Calculated properties

We ran PBE on WReO6 (P4/mmm) and found that its second-order elastic constant C$_{33}$ is 616.8 GPa and its second-order elastic constant C$_{44}$ is 67.99 GPa. We ran MACE-MPA-0+D3(BJ) (machine-learned potential) on CdSb (Pbca) (+1.5% biaxial strain in the (001) plane, other dimensions held) and found that its strain energy is 4.438 meV/atom and its ⟨σ$_∥$⟩ (tension positive) is 1.567 GPa.